amorphous InGaZnO4 with a low mass density of 5.24 g cm⁻³, In atom (bonded to 5 O; 3.85 Å from the defect) at an O vacancy holding one H (charge +1; as H on metal; the missing O was bonded to 2 Ga and 1 Zn; nearest metals Ga at 1.8 Å, Ga at 2.1 Å, Zn at 2.7 Å, In at 3.6 Å and In at 3.9 Å) / LAK on r2SCAN geometries (remark: such values missed their lab check, which had only other elements; a learned potential made the glass) / nuclear quadrupole interaction constant C_Q(¹¹⁵In) -210 MHz
Ga2O3 in the amorphous phase, Ga atom (with a share of the trapped electrons; neighbours O at 1.86, 1.90 and 1.98 Å; nearest metal Ga at 2.36 Å; 3.91 Å from the defect) at an O vacancy holding one H (charge -1; as H on metal; the missing O was bonded to 3 Ga; nearest metals Ga at 1.6 Å, Ga at 1.9 Å, Ga at 2.4 Å, Ga at 3.2 Å and Ga at 3.5 Å) / HSE06 on r2SCAN geometries (remark: such values missed their lab check; a learned potential made the glass; metals trap two of the electrons, and in HSE06 such forms are almost never as stable as charge +1) / ⁷¹Ga NMR quadrupolar coupling parameter C_Q 29.0 MHz / asymmetry parameter of the nuclear quadrupole interaction 0.72
TiN(001)/m-HfO2(010)/TiN(001) (+3.7 O/nm²), O atom (bonded to 1 Ti at 1.98 Å and 2 Hf at 2.05 to 2.20 Å; 2.0 Å into the monoclinic HfO2(010) from the electrode's outer plane) in a stack / PBEsol ΔSCF on r2SCAN geometries (remark: atoms' shifts narrowly missed their lab check; one small model of the interface; the oxide's binding energies are probably too high) / binding energy of the oxygen 1s core level from the Fermi energy, calibrated using one experimental line 530.44 eV
H_i near the Si3N4/GaN interfaces (polar faces of GaN), 0.2 Å into the amorphous Si3N4 from interface 2, the N face, (000-1), of GaN against Si3N4, bonded to 1 N at charge +1, bonded to 1 N at charge -1 / TASK (remark: one site in one model; shallow levels aren't counted; the H stays a proton, with its electrons on the stack's own atoms; its depth differs with its charge) / thermodynamically stable charge state for EF at the GaN valence band maximum 1 e / q(EF = E_CBM), GaN -1 e
Nd2CuO4-type La2PdO4, r2SCAN lattice parameters and atomic positions / DFT-PBEsol (remark: it has a gap, or nearly one, in some functional, so may be no metal) / ballistic conductance per unit area across the (001) plane 0.0107 ×10¹⁵ S/m² / ballistic conductance per unit area across the (100) plane 0.285 ×10¹⁵ S/m² / ballistic conductance per unit area across the (110) plane 0.294 ×10¹⁵ S/m² / ballistic conductance per unit area across the (101) plane 0.271 ×10¹⁵ S/m² / ballistic conductance per unit area across the (111) plane 0.286 ×10¹⁵ S/m²
polar orthorhombic (Pca21) Hf0.5Zr0.5O2 with Sc on 6.25% of the cation sites and F on 3.12% of the anion sites, stress-free, one quasi-random Hf15Zr15Sc2O62F2 cell, uniform polarization reversal through the tetragonal structure / r2SCAN+rVV10 / VTS per cation 33.54 Å³ / theoretical band gap (at the transition state) 4.8 eV
gas-phase ion-pair formation e⁻ + MoO2Et → Mo(O)Et⁺ (rearranged) + O⁻ + e⁻ / B2GP-PLYP-D3(BJ)//ωB97X-D3(BJ) (remark: not checked against measurements; a ground state's spin is unsure) / thermochemical threshold at 0 K 12.71 eV
SiCl2F adsorbate on the silicon-terminated (112) face of tetragonal-phase WSi2 / rev-vdW-DF2 (remark: some starts fell apart, so it may be short-lived) / q_Bader(ads) -0.30 e / adsorption-induced work function change at a coverage of one adsorbate per 1.24 nm² 0.43 eV / top harmonic vibrational frequency of the adsorbed species 849 cm⁻¹
the gas-phase reaction ScMe3 → ScMe2 + Me / CCSD(T)//PBE0-D3(BJ) (remark: not checked against measurements) / bond-breaking enthalpy at 298 K 293.5 kJ/mol
SiHCH2CHCH2* dissociation into CH2CHCH2* and SiH* on the Ni/Si-terminated NiSi(111) surface / r2SCAN+rVV10//rev-vdW-DF2 (remark: the same calculation in rev-vdW-DF2 missed its lab check; the surface itself rearranges) / transition-state energy relative to the adsorbed reactant 0.98 eV
N absorbed interstitially just under the Si-terminated (111) surface of TiSi2 (C54), axes a < b < c, the most weakly bound atom of an adsorbed layer of 4.4 N atoms/nm² (3 per cell), with the others left on the surface, most stable site up to 2.15 Å deep / r2SCAN+rVV10 on rescaled rev-vdW-DF2 geometries (remark: the same calculation in rev-vdW-DF2 missed its lab check on pure metals; the clean surface is partly reconstructed) / energy relative to the N adatom 1.12 eV
o-hafnium oxide [Pca21], Pb on the Hf site / DFT (r2SCAN) / net atomic charge of Pb from Bader analysis, defect charge state 0 2.22 e / net atomic charge of Pb from Bader analysis, defect charge state -2 1.43 e
amorphous porous organosilicate (SiCOH) with a 2:3 molar ratio of methyl groups to silicon (Si27C18O45H54 structural model), reaction Si-O + HBr → Si-Br + H-O of one molecule with one Si-O bond, for one representative 1.62 Å Si–O bond, attacked Si coordinated by 3 O and 1 C, leaving O by 2 Si, Si–O–Si angle 141° / r2SCAN on r2SCAN+rVV10 geometries (remark: the same calculation in r2SCAN+rVV10 missed its lab check on reaction energies; the glass is a bond-switching model) / overall reaction energy from the free gas molecule and guest-free glass to the product (negative if downhill) 0.60 eV
the gas-phase dissociative ionization e⁻ + ReBr3 → ReBr2⁺ + Br + 2 e⁻ / B2GP-PLYP-D3(BJ)//ωB97X-D3(BJ) (remark: not checked against measurements) / thermochemical threshold at 0 K 11.42 eV
reaction H2* → 2 H* on Si-terminated NiSi2(111) / rev-vdW-DF2 (remark: this method missed its lab check) / transition-state energy relative to the adsorbed reactant 0.80 eV / apparent activation barrier, referenced to the gas-phase reactant 0.75 eV
wurtzite gallium nitride [P63mc], interstitial Al atom, +3 charge state, excluding phonon scattering by free carriers, isotropic average / r2SCAN + T-matrix and Boltzmann transport (remark: this method missed its lab check on dopants that give free carriers; the defect's scattering is probably a little low) / critical defect density nc for a 10% loss of lattice thermal conductivity (LTC) at 300 K 2.4e+18 cm⁻³ / critical defect density nc for a 50% loss of lattice thermal conductivity (LTC) at 300 K 3.3e+19 cm⁻³
unimolecular gas-phase decomposition of RuCl2(CO)2 to RuCl2(CO) + CO / CCSD(T)//ωB97X-D3(BJ) (remark: not checked against measurements) / BDE at 0 K 1.60 eV
glassy AlOF, reaction AlCl* + 2 F* → Al vacancy + AlF2Cl(g) at a top Al atom (originally bonded to 4 F and 2 O), 1.39 nm² cell of a rebuilt version of the surface / r2SCAN+rVV10 (remark: not checked against measurements; one site of one small amorphous model) / desorption energy of the volatile etch product 5.56 eV
quartz (silica) [P3221], Al on the Si site, energetically preferred configuration in each charge state / hybrid DFT (HSE06) (remark: the supercell may bias an open shell's anisotropy; not checked against measurements) / dE_f/dε for biaxial strain in the (001) plane, tension positive, q = 0 -39 meV/% / rate of change of the formation energy with uniaxial-stress tensile strain along [100], q = 0, lowest value over orientations -24 meV/% / dE_f/dε for uniaxial stress ∥ [100] (ε > 0 in tension, q = 0, max. over orientations) -10 meV/%
α-Al2O3 [R-3c], In on Al's site, charge +1, spin 1/2, about C1 symmetry, nucleus: O with 3 Al at 1.88 to 1.97 Å and 1 In at 2.16 Å, 2.71 Å from the atom with the most spin / r2SCAN on HSE06 geometries / ¹⁷O quadrupole coupling constant 2.61 MHz / spin density integrated over the atom's Voronoi cell 0.024 electrons
O vacancy near the a-Al2O3/c-In2O3(001) (bixbyite) interface, 4.7 Å into the bixbyite In2O3 from interface 1, at a site bonded to 4 In / HISS (remark: one site in one model; shallow levels aren't counted) / energetically favored charge state for a Fermi energy at the top of the bixbyite In2O3 valence band 2 e / equilibrium charge state (EF at the CBM of bixbyite-type In2O3) 0.00 e
B–P pair (neutral atoms, isolated), lowest state found, E(AB) − E(A) − E(B) / scalar-relativistic PBE0 (remark: not checked against measurements) / interaction energy ΔE_int at 0.3 Å 836.7 eV / interaction energy ΔE_int at 0.35 Å 586.5 eV / interaction energy ΔE_int at 0.4 Å 418.5 eV / interaction energy ΔE_int at 0.45 Å 304.3 eV / interaction energy ΔE_int at 0.5 Å 225.5 eV / interaction energy ΔE_int at 0.6 Å 131.4 eV
gas-phase reaction Zr(iBu)4 → ZrH(iBu)3 + Me2C=CH2 / ωB97M-V//PBE0-D3(BJ) (remark: not checked against measurements) / ΔrH(298 K) 103.0 kJ/mol / reaction Gibbs free energy at 298 K and 1 bar 54 kJ/mol / reaction Gibbs free energy at 500 K and 1 bar 17 kJ/mol / reaction Gibbs free energy at 700 K and 1 bar -21 kJ/mol
α-AlF3 [R-3c], interstitial Cl, with the pure elements as reservoirs / r2SCAN with HSE06 band edges (remark: a lower state may be missing; not checked against measurements) / defect formation energy E^f for a mid-gap Fermi level 4.60 eV / favoured charge state with the Fermi energy at the middle of the band gap 0.00 e